First-principles data

PET-OMat-S (machine-learned potential) gives Bi5Si3 (Pm-3m) (remark: doubtful: the cell and its end members may not have kept one structure) a mixing energy relative to Si and Bi in the Pm-3m structure of 280.4 meV per atom.